crystal	symmetry	system	functional	remark	result
iron(II) pyrophosphate (Fe2P2O7)	P21/c	neutral V_O center (site 1 of 4), 44-atom supercell	r2SCAN0	doubtful	calculated maximum gap around the Fermi energy 5.182 eV
Ba4SbTe2Cl	I4/mmm	F_Cl center, 1 out of 5	HISS	-	calculated maximum gap around the Fermi energy 1.454 eV; calculated energy gap between occupied and unoccupied states 1.454 eV
Ba4La3YTe8	R-3m	-	r2SCAN+D3(BJ)+SOC	-	electronic density of states near the Fermi level (within about 0.4 eV) 0.528 states/eV per atom
GeSi13C2	Cm	-	rSCAN	-	electronic density of states near the Fermi level (within about 0.4 eV) 0.082 states/eV per atom
MgTiN2	R-3m	(10-10) facet, 6.1 Å thick film	LDA	doubtful: it includes the strain energy of another functional's geometry	E_surf 3.84 J/m2
Na3Ag3Mn3Te5S	Cm	short dopant–dopant distance	PBEsol	not the ground state	cell spin magnetic moment 30 Bohr magnetons; highest spin magnetic moment among all atomic sites 4.307 Bohr magnetons; binding energy E_b of the defect pair (negative for attraction) -0.233 eV
InFeF3	Pm-3m	Hg_In center, 1 out of 8	r2SCAN-L	doubtful: it includes the strain energy of another functional's geometry	energy of substitution -0.13 eV
Sr4O2TeSe	Amm2	-	PBEsol	doubtful: the cell and its end members may not have kept one structure	energy of mixing ΔE_mix (reference states: Sr2OTe and Sr2OSe, both in space group Cmcm) 7.313 meV atom⁻¹
La2Ir2Al2Ga	C2/m	-	PBEsol	-	bulk modulus K 106 GPa
InAlPSb	P3m1	-	PET-OMAD-S (machine-learned potential)	-	ΔH_f -0.16 eV per atom
Zr2Nb5C3	R-3m	neutral V_Nb center (site 2 of 3), 40-atom supercell	PBEsol	-	electronic density of states near the Fermi level (within about 0.4 eV) 0.745 states/eV per atom
Li2VF6	P42/mnm	neutral v_Li center, 36-atom supercell, referenced to the pure elements	r2SCAN	-	defect formation enthalpy ΔH_f 4.89 eV
Ca6Pt5Ag	-	(010)-oriented film, t_film ≈ 7 Å, surface ∥ parent {110}_cubic, outermost Ca → Mg	MVS	doubtful	electron work function 4.14 eV
cadmium metastannate (CdSnO3)	R3c	(11-20) facet, 11.1 Å thick film	HSE06	-	mean distance to the closest neighbouring atom 2.053 Å; geometric slab thickness excluding atomic radii 10.13 Å; shortest interatomic distance 1.958 Å
gamma-GaSe	R3m	Ta substituting for Ga (site 2 of 2), 1 in 14	vdW-DF-C09	doubtful: it includes the strain energy of another functional's geometry	energy of substitution 2.95 eV
CaPt6B2	P6/mmm	-	r2SCAN	-	ΔH_f -0.64 eV per atom
MgHfPt2Bi2	Fdd2	Zr_Hf center, 1 out of 4	r2SCAN+SOC	doubtful: it includes the strain energy of another functional's geometry	energy of substitution -0.27 eV
TaNb2W3	P4/mmm	-	PET-OMat-S (machine-learned potential)	-	cell volume per atom 17.1 Å3/atom
BaCdOS	P63mc	-	SevenNet-0 (machine-learned potential)	-	cell volume per atom 24.9 Å3/atom
zinc tin trioxide (ZnSnO3)	R32	-	WC	doubtful: it includes the strain energy of another functional's geometry	ΔH_f -1.58 eV per atom
La3Y2ScTe6	C2/m	neutral Sc_La center (site 1 of 2), 36-atom supercell, referenced to the pure elements	PET-OMAD-S (machine-learned potential)	-	defect formation enthalpy ΔH_f 0.90 eV
CsCeS2	R-3m	(11-20) facet, 4.2 Å thick film	vdW-DF-cx+SOC	-	VBM depth below vacuum 2.47 eV
PtSSe	P-3m1	2D sheet, N = 4 layers	r2SCAN+D3(BJ)	-	calculated direct band gap 0.861 eV
Lu6IrTe2	P-62m	-	HSE06	-	cell volume per atom 25.5 Å3/atom